Task: estimate the RPBE on rescaled r²SCAN geometries result for interstitial B paired with interstitial H in Mo [Im-3m] (108-site cell, d(B–H) = 3.60 Å, 1 host neighbor in common, CN(B–Mo) = 6, CN(H–Mo) = 4) (remark: not checked against measurements).
Answer: E_bind (> 0 attractive, < 0 repulsive) 0.082 eV